formula  symmetry  theory  remark  result
Zr6ZnIn5  Cmmm, orthorhombic  r2SCAN  -  Bader volume averaged over Zr sites 18.2 Å3; Bader volume averaged over Zn sites 20.3 Å3; Bader volume averaged over In sites 25.4 Å3
Rb3NdAc2Te6  C2/m, monoclinic  HSE06  4f levels left out  computed min. direct gap 2.68 eV
Lu5In3O  I4/mcm, tetragonal  r2SCAN  -  Bader volume averaged over Lu sites 17.7 Å3; Bader volume averaged over In sites 38.1 Å3; Bader volume averaged over O sites 13.5 Å3
Li3YBi2  P-3m1, trigonal  r2SCAN  -  Fermi-level density of states 0.016 per eV per atom
Ra3CdSi2O8  P-3m1, trigonal  r2SCAN  -  4d-projected electron count per Cd site in the occupied bands 9.9; normalized first moment of the occupied Cd 4d projected density of states about the VBM -6.69 eV; 3p-projected electron count per Si site in the occupied bands 0.9; normalized first moment of the occupied Si 3p projected density of states about the VBM -3.42 eV; 2p-projected electron count per O site in the occupied bands 5.3; normalized first moment of the occupied O 2p projected density of states about the VBM -1.95 eV
Cu3OF5  P-1  r2SCAN  -  energy above the convex hull 81 meV per atom; atomization energy per atom 3.64 eV atom⁻¹; density 5.14 g/cm³
La4N2S3  C2/c, monoclinic  r2SCAN  -  3p-projected electron count per S site in the occupied bands 4.7; normalized first moment of the occupied S 3p projected density of states about the VBM -1.81 eV
YZrS  P4/nmm, tetragonal  r2SCAN  -  magnetic moment per atom 0.00 Bohr magnetons per atom
Sr4La2MgRu2O12  P4/nmm  r2SCAN  -  2p-projected electron count per O site in the occupied bands 5.1; band center ε_2p − E_F of occupied O states -3.34 eV
Cr(PO4)(OH)  P-1, triclinic  r²SCAN+U  -  magnetic moment per atom 0.25 Bohr magnetons per atom
Cs2KTlCl4  P2/m, monoclinic  HSE06  -  computed min. direct gap 4.99 eV; computed band-gap energy (incl. SOC) 4.63 eV; computed SOC-corrected minimum direct gap 4.77 eV
Na4Sc3SbSe8  R-3m, rhombohedral  r2SCAN  -  Bader volume averaged over Na sites 9.6 Å3; Bader volume averaged over Sc sites 11.0 Å3; Bader volume averaged over Sb sites 20.7 Å3; Bader volume averaged over Se sites 36.0 Å3
MnSbS2  R-3m, rhombohedral  r2SCAN  -  Mn 3d partial density of states at the Fermi level per eV per Mn atom 0.43; Sb 5s partial density of states at the Fermi level per eV per Sb atom 0.058; Sb 5p partial density of states at the Fermi level per eV per Sb atom 0.47; S 3p partial density of states at the Fermi level per eV per S atom 0.41
Sc3HfNi4  I4/mmm, tetragonal  r2SCAN  -  ω_p 5.66 eV; root-mean-square Fermi velocity 5.28 ×10⁵ m/s; product of electrical resistivity ρ and carrier mean free path λ 8.34 ×10⁻¹⁶ Ω m²; ω_p,min 5.28 eV; maximum plasma frequency 5.85 eV; ρλ along the most favorable axis 7.91 ×10⁻¹⁶ Ω m²
NbPtAuZn  P4mm, tetragonal  r2SCAN  -  electric field gradient V_zz at Nb 0.83 ×10²¹ V/m²; η_Q(Nb) 0.00; magnitude of e²qQ/h at the Nb site 6.43 MHz; position of the highest-frequency peak in the niobium NQR spectrum 1.07 MHz; electric field gradient V_zz at Zn -0.02 ×10²¹ V/m²
Ca8Ir2Au  Cm, monoclinic  r2SCAN  -  Ca 3d partial density of states at the Fermi level per eV per Ca atom 0.32; Ir 5d partial density of states at the Fermi level per eV per Ir atom 0.17; Au 5d partial density of states at the Fermi level per eV per Au atom 0.032
Sr3Al4Si2  C2/m, monoclinic  r2SCAN  -  unscreened free-carrier plasma energy ħω_p 2.80 eV; minimum Drude plasma frequency over polarization directions 2.38 eV; lowest plasmon energy 12.17 eV; α_s (opaque sample) 59 %; visible light transmittance of a 10 nm film 29 %; hyperbolic bandwidth 0.00 eV
Ba2Sb2O5  Pnma, orthorhombic  r²SCAN + spin-orbit coupling  -  E_g (r2SCAN+SOC) 2.81 eV
Mg2Pd5Bi  Pbam, orthorhombic  r2SCAN  -  Bader volume averaged over Mg sites 5.6 Å3; Bader volume averaged over Pd sites 19.9 Å3; Bader volume averaged over Bi sites 21.3 Å3
LaTeO4Cl  C2/m, monoclinic  r2SCAN  -  energy above the convex hull 100 meV per atom; atomization energy per atom 4.68 eV atom⁻¹; density 4.35 g/cm³; formation energy with SOC -1.980 eV atom⁻¹
NiPdPt  Cmcm, orthorhombic  r2SCAN  -  magnetic moment per atom 0.56 Bohr magnetons per atom
Mg7Zn2  P-3m1  r2SCAN  -  distance between the nearest magnesium and zinc atoms 2.79 Å; nearest-neighbour Mg–Mg distance 2.91 Å
AgNi2CoF8  Cmmm  r²SCAN+U  -  volume 12.1 A^3/atom
Sr3Pd7Sb2  P2/m, monoclinic  r2SCAN  -  distance between the nearest palladium and antimony atoms 2.56 Å; nearest-neighbour Pd–Pd distance 2.74 Å; distance between the nearest strontium and palladium atoms 3.07 Å